Simulation summary

When an O atom (bonded to 2 In, 1 Ga and 1 Zn; 3.94 Å from the defect) at interstitial H (charge -1; as a hydroxyl; nearest metals Zn at 2.5 Å, In at 2.7 Å, Ga at 2.9 Å, In at 3.0 Å and In at 3.0 Å) in amorphous InGaZnO4 cooled from the melt at 270 K/ps is calculated with r2SCAN (remark: not checked against measurements; a learned potential made the glass; it may ionize in a larger cell; metals trap two of the electrons, and in HSE06 such forms are almost never as stable as charge +1; without the cell's charged background, about 0.2 eV higher per unit of positive charge; with the core hole its sign may differ), the initial-state O 1s core-level shift (CLS) from the mean O binding energy in the defect-free film is 0.00 eV and the O 1s BE shift (initial state only, same atom, defective minus pristine) is -0.20 eV.